First-principles data

NaLiTe (space group Pnma) by rSCAN (remark: doubtful: it includes the strain energy of another functional's geometry) => formation energy -1.2 eV per atom
TlGaF₆ (space group R3̄), point defect V_F×, 32 atoms per supercell, pure elements as reference by r2SCAN+rVV10 => formation energy 3.6 eV